Computed values

r2SCAN+rVV10 gives PbIn2S4 (lead indium sulfide) [Pnma, orthorhombic] a magnetic moment of 0.00 μB per atom.